Calculated properties

Within r²SCAN, Si-for-Al substitution at the Σ9 (221)[1-10] STGB of CsCl-type RuAl (on an Al site at a distance of 2.6 Å from the grain boundary plane, 1 solute atom per 0.80 nm² of boundary) (remark: not checked against measurements) is found to have a solute binding energy relative to a substitutional site in bulk RuAl, negative if bound of -0.15 eV. Cl on the Al site at the coincidence interface between RuAl(110) and Ti-terminated TiN(111) (most compressed Al site substituted (one solute per 1.64 nm²), 13:21 commensurate cells, misorientation 11.3°, TiN strains 1.7% and -1.2%) was studied in r²SCAN (remark: not checked against measurements; an idealized interface, with no sites tried inside the TiN), where its solute binding energy relative to a substitutional site in bulk RuAl, negative if bound equals -0.26 eV. Within r²SCAN, Mn substituting for Al at the metastable form of the coincidence interface of RuAl(110) with O-terminated α-quartz SiO2(0001) (substituting on the most open Al site, one solute atom per 1.26 nm², matched at 10:6 surface cells, rotated by 0°, SiO2 strained by 1.1% and -1%) (remark: not checked against measurements; an idealized interface, with no sites tried inside the SiO2; the partner has distorted; the clean interface may be only metastable; the host has moments that may be an artifact; the interface was relaxed in a higher electronic state) is found to have a solute binding energy relative to a substitutional site in bulk RuAl, negative if bound of 0.31 eV.